Computed values

a regular In-O bond near the interface of amorphous Al2O3 on amorphous InGaZn4O7, 2.0 Å into the amorphous InGaZn4O7 from interface 2, total charge 0, reaction: among the atoms of In-O + HF, a step that breaks In-O, Zn-F, Zn-O, Zn-O, O-H and Al-O and forms In-F, Zn-O, Zn-O, Zn-F, O-Al, Al-O and O-H; HSE06 + transition-state theory with a kT/h prefactor (remark: one path at one site in one model; a more direct path may be much lower; not checked against measurements); common logarithm of the forward rate coefficient in s⁻¹, with zero-point correction, at 125 °C: 7.3; common logarithm of the forward rate coefficient in s⁻¹, with zero-point correction, at 400 °C: 9.8; common logarithm of the zero-point-corrected back-reaction rate in s⁻¹ at 125 °C: -1.0; common logarithm of the zero-point-corrected back-reaction rate in s⁻¹ at 400 °C: 4.9
gaseous SbFBr, name: bromofluoroantimony; B2GP-PLYP-D3(BJ)//ωB97X-D3(BJ) (remark: not checked against measurements; a ground state's spin is unsure); adiabatic electron affinity: 1.65 eV; vertical electron detachment energy of the anion: 1.73 eV
zinc-blende ZnTe, point defect Mg_{i}, with the pure elements as reservoirs; rev-vdW-DF2 with HSE06 band edges (remark: a lower state may be missing; not checked against measurements); formation energy for E_F in the middle of the band gap: 1.19 eV; lowest-formation-energy charge state at midgap: 2 e
acetone adsorbed on Si(100)-(2×1), with one H on each dimer atom, coverage 0.85 per nm², reacted: C3H7O (with H from the surface, on Si); ωB97M-V//r²SCAN+rVV10 (remark: not checked against measurements; other products may be lower); reactive adsorption energy E_ads vs. gas-phase adsorbate (more negative = stronger binding): -1.76 eV
low-density non-crystalline InGaZnO4 (mass density 4.75 g/cm³), O atom (bonded to 1 In, 1 Ga and 1 Zn at 1.84 to 2.09 Å), defect-free, quenched sample 3; LAK on r²SCAN geometries (remark: such values missed their lab check; a learned potential made the glass); ¹⁷O C_Q: 4.31 MHz
Ir(cyclo[CCH2CH2CHCHCH2CH2CH])(MeCp) adsorbed on Ir(111) precovered with 5.0 O per nm², 1.61 nm² cell; r²SCAN+rVV10//rev-vdW-DF2 (remark: the same calculation in rev-vdW-DF2 missed its lab check on clean surfaces); formation energy, ΔE_form, using solid Ir, CH4 gas and H2 gas as references: 13.11 eV; ΔE_ads relative to the clean surface (positive = weaker adsorption): 0.55 eV
Ba3Rh4Ge16 (barium rhodium germanide) (I4/mmm), r2SCAN structure; r²SCAN+SOC + Boltzmann transport with a constant relaxation time (remark: the same calculation in r2SCAN missed its lab check on Hall coefficients for a constant mean free path); low-field ordinary Hall constant at 295 K for a field applied along the a direction (positive if hole-like): 2.75 ×10⁻¹⁰ m³/C; ordinary Hall coefficient R_0 in the low-field limit (T = 295 K, H ∥ c, negative for electrons): 3.19 ×10⁻¹⁰ m³/C; ordinary R_H at 295 K (low-field limit, directional average, negative if electron-like): 2.89 ×10⁻¹⁰ m³/C
cassiterite (stannic oxide), point defect B_{Sn}; DD-RSH-CAM (remark: this method missed its lab check); highest stable charge state: 3 e; lower end of the stable charge-state range: -1 e
amorphous Si3N4 with 4.3 NH2 and 4.3 NH per 100 Å² of surface, reaction C2H3O2* + H2 → AcOH + H* at a full inhibitor layer of acetic acid (bound by AcOH + NH2* → C2H3O2* + NH3; 4.3 per nm²), 1.16 nm² cell, gas at 10 Pa; transition-state theory on HSE06-D3(BJ)//r²SCAN+rVV10 (remark: r2SCAN+rVV10 missed its lab check on layers' densities and losses; its edge-sharing tetrahedra may be unusually reactive; one patch of a glass that a learned potential made; the loss may only thin the layer; the slab has a lower form); log10 of the site-normalised net rate (s⁻¹) at 150 °C, parallel reactions not considered: -21.8; log10 of the site-normalised net rate (s⁻¹) at 250 °C, parallel reactions not considered: -17.4; log10 of the site-normalised net rate (s⁻¹) at 350 °C, parallel reactions not considered: -14.3; log10 of the site-normalised net rate (s⁻¹) at 450 °C, parallel reactions not considered: -12.1
the reaction CH2CHC* → CHCHC* + H* on Mo(110); harmonic transition-state theory on RPBE//rev-vdW-DF2; base-10 logarithm of the forward reaction rate constant in s⁻¹ at 200 °C: 9.8; base-10 logarithm of the forward reaction rate constant in s⁻¹ at 300 °C: 10.4; base-10 logarithm of the forward reaction rate constant in s⁻¹ at 400 °C: 10.9; log10(k_rev/s⁻¹) at 300 °C, per site at unit coverages: 5.8
Si dangling bond (three Si back bonds) near the interface of HfO2/SiO2/Si(001), 0.4 Å into the Si from interface 1, the upper (001) face of Si against SiO2, total charge 0, reaction: Si-H → bare Si + H in a nearby bond; HSE06 (remark: one path at one site in one model; the products have a lower arrangement; this method missed its lab check); energy of the transition state relative to the final state: 0.70 eV; total-energy change from initial to final state: 1.83 eV
wurtzite gallium(III) nitride, point defect H_{i}, charge +1, C3v symmetry, atom: the defect's H, with 1 N and 1 Ga as neighbours; r2SCAN; ω_E (stiffest axis, all other atoms clamped): 3467 cm^-1; Einstein-oscillator wavenumber ν̃_E for one atom vibrating along its second-stiffest axis in an otherwise rigid lattice: 573 cm^-1; Einstein wavenumber along the softest principal axis (all other atoms fixed): 571 cm^-1
gaseous MnOCl2⁻, quintet, anion of: dichlorooxomanganese; ωB97X-D3(BJ); harmonic vibrational frequency of mode 1 of 6 (ascending order): 90 cm^-1; harmonic vibrational frequency of mode 2 of 6 (ascending order): 94 cm^-1; harmonic vibrational frequency of mode 3 of 6 (ascending order): 145 cm^-1; harmonic vibrational frequency of mode 4 of 6 (ascending order): 294 cm^-1; harmonic vibrational frequency of mode 5 of 6 (ascending order): 347 cm^-1; harmonic vibrational frequency of mode 6 of 6 (ascending order): 514 cm^-1
gaseous FeI3, name: iron triiodide; ωB97M-V//ωB97X-D3(BJ) (remark: not checked against measurements); vertical ionization potential: 9.17 eV
hydrogenated amorphous silicon carbonitride (SiCN:H) with 21% H (modelled as Si46N32C26H28), one NH3 molecule, at one cell's lowest site, centred 0.46 Å from the nearest atom of the undisturbed glass, closest contact H to N 1.43 Å; r²SCAN on r²SCAN+rVV10 geometries (remark: not checked against measurements; the glass is a bond-switching model; bonds of the glass change; for the intact gas, which may also react with the glass; counted from a lower form of the glass); binding energy of the dissolved species in the host (free gas as zero, negative if bound): -0.61 eV
F⁻-promoted hydrolytic cleavage of the Si–N bond of Si(OH)3-NHSiH3 (a cluster representing silicon nitride) in water, 3 further explicit waters, etchant at 1 mol/L, direct path with no adduct; LC-ωPBE-D3(BJ)/SMD//B3LYP-D4 (remark: this method missed its lab check; the change with temperature is unreliable; ωB97M-V's Si-N barriers are far below those from measured etch rates); decadic logarithm of the Eyring–Polanyi rate per bond in s⁻¹ at 80 °C with etchant at 1 mol dm⁻³: -0.4
V_O in Ru(0001)/a-HfO2/Ru(0001), 7.3 Å from the electrode's outer plane at interface 2, in the amorphous HfO2, at a site bonded to 4 Hf, 10.5×10¹³ per cm²; r2SCAN (remark: one site in one model; includes another atom's leaving its site; includes a wider rearrangement of the stack; a lone defect's would differ; not checked against measurements); defect formation energy, E_F set by the metal electrode, μ from the total energy of the O2 molecule: 5.03 eV; energy to transfer this site's O into an inner interstitial site of the electrode (negative if energetically favourable): 5.94 eV; reaction energy for moving this site's oxygen atom to the nearer interface (negative = exothermic): 1.76 eV
amorphous indium gallium zinc oxide with an atomic ratio of In:Ga:Zn = 1:4:1, In atom (neighbours O at 2.01, 2.03, 2.12, 2.17 and 2.57 Å; nearest metal Ga at 3.05 Å; 2.51 Å from the defect) at an O vacancy (charge +2; the missing O was bonded to 2 In and 1 Ga; nearest metals Ga at 2.2 Å, In at 2.5 Å, In at 2.6 Å, Ga at 3.1 Å and In at 3.4 Å); r²SCAN ΔSCF (remark: not checked against measurements; a learned potential made the glass; without the cell's charged background, about 0.2 eV higher per unit of positive charge); In 3d core-level shift (CLS) from the mean In binding energy in the pristine film: 0.25 eV
amorphous indium gallium zinc oxide with an atomic ratio of In:Ga:Zn = 2:1:3, O atom (bonded to 2 In and 1 Zn; to 2 In and 2 Zn without the defect; 3.78 Å from the defect) at interstitial H (charge +1; as a hydroxyl; nearest metals Zn at 2.3 Å, Zn at 2.4 Å, Ga at 2.5 Å, In at 2.9 Å and In at 2.9 Å); HSE06 on r²SCAN geometries (remark: such values missed their lab check; a learned potential made the glass); ¹⁷O C_Q: 3.70 MHz
non-crystalline In-Ga oxide of metal composition In:Ga = 1:1, O atom (of a hydroxyl; neighbours In at 2.18 Å (which has 6 O), In at 2.19 Å (6 O); H at 0.981 Å; 0.98 Å from the defect) at interstitial H (charge +1; as a hydroxyl; nearest metals In at 2.7 Å, In at 2.7 Å, In at 2.7 Å, Ga at 3.0 Å and In at 3.3 Å); LAK on r²SCAN geometries (remark: such values missed their lab check; a learned potential made the glass); ¹⁷O C_Q: -5.15 MHz; asymmetry η_Q of the quadrupole coupling tensor: 0.62
the reaction SiH2CH3* → SiHCH3* + H* on Si-terminated C54-TiSi2(111); rev-vdW-DF2; length of the breaking Si-H bond in the transition state: 2.02 Å; absolute value of the transition-state imaginary frequency, frozen slab: 53 cm^-1; net adsorbate charge at the transition state from Bader analysis: -0.35 e; zero-point energy correction to the forward activation energy: -0.06 eV
gas-phase reaction Rh(hfac)(chd) → Rh(hfac) + chd, chd: 1,3-cyclohexadiene, hfac: hexafluoroacetylacetonato; r²SCAN-D4//PBE0-D3(BJ) (remark: not checked against measurements; a ground state's spin is unsure); BDE_298: 345.3 kJ/mol
isolated system of one neutral gallium atom and one neutral platinum atom, lowest electronic state found, spin-unrestricted; scalar-relativistic r²SCAN; excess of α over β electrons at an interatomic distance of 1.4 Å: 1; excess of α over β electrons at an interatomic distance of 1.5 Å: 1; excess of α over β electrons at an interatomic distance of 1.6 Å: 1; excess of α over β electrons at an interatomic distance of 1.8 Å: 1; excess of α over β electrons at an interatomic distance of 2 Å: 1
platinum (Fm-3m), N–vacancy complex; r2SCAN (remark: not checked against measurements; run without spin, though r2SCAN would give the crystal moments; a site further from the vacancy may bind it more); common logarithm of the vacancy content per matrix atom that puts half of the N in N–vacancy complexes at 100 °C: -2.4; common logarithm of the vacancy content per matrix atom that puts half of the N in N–vacancy complexes at 400 °C: -1.8; common logarithm of the vacancy content per matrix atom that puts half of the N in N–vacancy complexes at 800 °C: -1.6